First-principles data

P at the Σ9 symmetric tilt grain boundary with [1$\bar{1}$0] tilt axis and (114) habit plane in fcc Ir (1 solute atom per 1.25 nm²) was studied in DFT (r2SCAN) (remark: this method missed its lab check), where its segregation energy at the preferred site with respect to the substitutional position in bulk Ir (negative = exothermic) equals -2.23 eV.